DFT results

Compound & Case & Functional & Remark & min. d(Mo···Mo) between adsorbate and surface [Å] & Mo height of the precursor above the pristine layer's top heavy atom [Å] & Total Bader charge of the adsorbed molecule [e] \\
\hline
bare molybdenum(110) & MoCl5 adsorbed on a full inhibitor layer of isopropanol (bound by iPrOH → C3H7O* + ½ H2; 3.9 per nm²), less one molecule per cell,, cell footprint 1.54 nm² & r2SCAN+rVV10 & the inhibitors move aside, over an unknown barrier & 2.54 & -1.6 & -2.25 \\